{"formula": "intermetallic Pt3Al", "sg": "P4/mbm", "case": "Au-on-Pt substitution (site 2 of 3), 1 out of 24", "xc": "TM", "remark": "doubtful: it includes the strain energy of another functional's geometry", "substitution energy [eV]": 0.51}
{"formula": "SnGe4SiN8", "sg": "F-43m", "xc": "PBEsol", "shear modulus (Hill average) [GPa]": 142.6, "Young's modulus (Hill average) [GPa]": 354.9, "elastic constant C11 [GPa]": 349.2, "elastic constant C12 [GPa]": 172.9}
{"formula": "CuCs2BrCl6", "sg": "I4/mmm", "xc": "HSE06", "calculated band gap [eV]": 1.59}
{"formula": "MgRhZn", "sg": "I4mm", "case": "Cd substituting for Mg, 1 in 9", "xc": "PBEsol", "substitution energy [eV]": 0.39}
{"formula": "ordered In0.8Al0.2As (100)", "sg": "I-4", "case": "slab thickness = 9.5 Å", "xc": "BEEF-vdW", "electron affinity [eV]": 3.96}
{"formula": "B4PAsSb2", "sg": "R3m", "case": "neutral missing Sb atom (site 2 of 2), calculated in a cell of 32 atoms", "xc": "DD-RSH-CAM", "calculated widest gap near the Fermi level [eV]": 0.320, "calculated gap between filled and empty levels [eV]": 0.320, "net spin moment of the cell [μB]": 1, "largest spin moment on one atom [μB]": 0.331}
{"formula": "VMo6", "sg": "R-3m", "case": "(0001) surface, 18.8 Å film", "xc": "LDA", "density of states within about 0.2 eV of the Fermi level [states/eV per atom]": 0.636}
{"formula": "Ga6P5Sb", "sg": "Cm", "xc": "HISS", "calculated band gap [eV]": 1.43}